MnTiSb$_2$ (manganese titanium antimonide) (No. 164), parallel magnetic moments; r2SCAN; net magnetization 1.12 Bohr magnetons per atom